Computed values

MACE-MPA-0 (machine-learned potential) predicts that Sn2GeSi3N8 (space group Pm, no. 6) has an E_form of -0.42 eV atom⁻¹.

GGA-PBEsol gives InGaTe5 (space group I-4) an E_form of -0.20 eV atom⁻¹.

GGA-PBEsol gives Sr2RuNbO6 (space group I4/m, no. 87) an E_form of -2.52 eV atom⁻¹.

SCAN predicts that SnSe2 (space group Fd-3m) (remark: doubtful: it includes the strain energy of another functional's geometry) has an E_form of -0.35 eV atom⁻¹. Experimentally, SnSe2 (P-3m1) has a formation enthalpy of -124.7 kJ/mol (298 K).

rev-vdW-DF2 gives GeBiSbTe4 (space group R3m, no. 160) an E_form of -0.15 eV atom⁻¹.

PBEsol+D3 gives a sheet of In3GaSe4 (space group Cm) (1 layer) (remark: doubtful: it includes the strain energy of another functional's geometry) an E_form of -0.43 eV atom⁻¹.

GGA-PBEsol gives Ti2NbVO8 (space group Cmm2, no. 35) an E_form of -2.87 eV atom⁻¹.

SevenNet-0 (machine-learned potential) predicts that MgAl (space group R-3m, no. 166) has an E_form of 0.03 eV atom⁻¹.

rev-vdW-DF2 gives a nanosheet of SnBiSbTe4 (space group C2/m, no. 12) (1 layer) an E_form of -0.16 eV atom⁻¹.

GGA-PBEsol predicts that LiMgCo12P8 (space group P-6m2, no. 187) (remark: doubtful: it includes the strain energy of another functional's geometry) has an E_form of -0.61 eV atom⁻¹.

GGA-PBEsol gives Pb8SSe3Te4 (space group C2/m, no. 12) an E_form of -0.45 eV atom⁻¹.

GGA-PBE predicts that NbSSe (space group P63mc, no. 186) (remark: doubtful: it includes the strain energy of another functional's geometry) has an E_form of -0.93 eV atom⁻¹.

MACE-MPA-0 (machine-learned potential) predicts that NaLaOSe (space group R3m, no. 160) has an E_form of -2.19 eV atom⁻¹.

GGA-PBE gives SnHf2SiO8 (space group Pmmm, no. 47) an E_form of -2.68 eV atom⁻¹.

WC predicts that IrNi2Cu2Al5 (space group Cm) (remark: doubtful: it includes the strain energy of another functional's geometry) has an E_form of -0.50 eV atom⁻¹.

rev-vdW-DF2 gives YCI (space group C2/m, no. 12) an E_form of -1.11 eV atom⁻¹.

GGA-PBEsol gives Co2NiCu2 (space group P3m1, no. 156) (remark: doubtful) an E_form of 0.03 eV atom⁻¹.

RPBE predicts that CoNiRu (space group Imm2, no. 44) (remark: doubtful: it includes the strain energy of another functional's geometry) has an E_form of 0.16 eV atom⁻¹.

MACE-MPA-0 (machine-learned potential) predicts that Pd2GeSi (space group Cm, no. 8) has an E_form of -0.50 eV atom⁻¹.

GGA-PBEsol gives In3Sn (space group Cm) an E_form of 0.08 eV atom⁻¹.

MACE-MPA-0 (machine-learned potential) gives Ge3SnSi2N8 (space group Pm, no. 6) an E_form of -0.37 eV atom⁻¹.

MACE-MPA-0 (machine-learned potential) gives Y2S3 (space group Pbcn, no. 60) an E_form of -2.05 eV atom⁻¹. Experiment gives Y2S3 (P21/m) a formation enthalpy of -2.446 eV/atom (298 K).

LDA gives Si3Ge3N8 (space group R-3m, no. 166) an E_form of -0.84 eV atom⁻¹.

r²SCAN gives Hf3ZrSn4S16 (space group P2/m) an E_form of -1.10 eV atom⁻¹.